{"compound": "monoclinic C14H16B2FeO4", "space_group": "C2/m", "method": "r2SCAN+rVV10", "volumetric mass density [g/cc]": 1.70}
{"compound": "monoclinic BaGaTaO5", "space_group": "C2/c", "method": "r²SCAN", "remark": "elastically unstable", "volumetric mass density [g/cc]": 6.72}
{"compound": "tetragonal Mg3Si2", "space_group": "P43212", "method": "r²SCAN", "remark": "elastically unstable", "volumetric mass density [g/cc]": 2.29}
{"compound": "tetragonal CaSnN2", "space_group": "I-42d", "method": "r²SCAN", "remark": "elastically unstable", "volumetric mass density [g/cc]": 4.91}
{"compound": "Ti2O3F", "space_group": "Pmn21", "method": "r2SCAN+U", "volumetric mass density [g/cc]": 4.11, "expt.": "Ti2O3F (rutile, P42/mnm): density = 4.26 g/cm³ (X-ray density, X-ray cell)"}
{"compound": "monoclinic Cu2AgAu2Ga2", "space_group": "C2/m", "method": "r²SCAN", "volumetric mass density [g/cc]": 12}
{"compound": "orthorhombic CrNi2Pt3", "space_group": "Cmmm", "method": "r²SCAN", "volumetric mass density [g/cc]": 15.5}
{"compound": "orthorhombic CoPt2", "space_group": "Immm", "method": "r²SCAN", "volumetric mass density [g/cc]": 17.6}
{"compound": "tetragonal CuGe4Te5", "space_group": "I4/mmm", "method": "r2SCAN+rVV10", "volumetric mass density [g/cc]": 6.67}
{"compound": "hexagonal Ba5Y2Al2ZrO13", "space_group": "P63/mmc", "method": "r²SCAN", "volumetric mass density [g/cc]": 5.22}
{"compound": "tetragonal Ba2Pd4AgSn3", "space_group": "P-4m2", "method": "r²SCAN", "volumetric mass density [g/cc]": 8.00}
{"compound": "NpF3", "space_group": "P63/mmc", "method": "r²SCAN", "volumetric mass density [g/cc]": 9.12, "expt.": "NpF3 (P-3c1): density = 9.12 g/cm³ (298 K)"}
{"compound": "MnOF", "space_group": "R-3m", "method": "r2SCAN+U", "remark": "elastically unstable", "volumetric mass density [g/cc]": 4.91}
{"compound": "C15 LuCo2", "method": "r²SCAN", "volumetric mass density [g/cc]": 11.1}
{"compound": "Ba2CrUO6", "space_group": "Fm-3m", "method": "r2SCAN+U", "volumetric mass density [g/cc]": 7.61}
{"compound": "Sr2AgGaF8", "space_group": "C2/m", "method": "r²SCAN", "remark": "elastically unstable", "volumetric mass density [g/cc]": 4.52}